Computed values

Task: estimate the HSE06 result for NdTaO4 (P21/c, monoclinic) (remark: 4f levels left out).
Answer: computed direct band gap 5.35 eV, bandgap calculated with spin–orbit coupling (SOC) 5.14 eV and computed spin-orbit-corrected direct band-gap energy 5.26 eV